Simulation summary

* monoclinic CsRbAgSb in P2₁/m, neutral missing Cs atom, 32-atom cell: DFT-HSE06 theoretical widest gap in the density of states around E_F 1.521 eV, theoretical energy of the lowest unoccupied state relative to the highest occupied state 0.043 eV, total magnetic moment per cell 1 μ_B, largest local spin magnetic moment μ_spin 0.119 μ_B
* monoclinic SrB₂F₈ in C2/m, Zn-on-B substitution, 1 in 8: DFT-HSE06 theoretical widest gap in the density of states around E_F 8.200 eV, theoretical energy of the lowest unoccupied state relative to the highest occupied state 0.847 eV, total magnetic moment per cell 1 μ_B, largest local spin magnetic moment μ_spin 0.284 μ_B